DFT results

We ran hybrid DFT (HSE06) on a two-dimensional (2D) nanosheet of SnGeTe2 (remark: doubtful) and found that its electron affinity (EA) is 3.1 eV.
When a sheet of BiSbSeTe2 is calculated with WC (remark: doubtful), the electron affinity (EA) is 4.5 eV.
When a two-dimensional (2D) nanosheet of SnSe (in the GeSe lattice) is calculated with DFT (PBEsol), the electron affinity (EA) is 3.2 eV.
We ran DFT (PBE) on a sheet of GaSe and found that its electron affinity (EA) is 4.0 eV.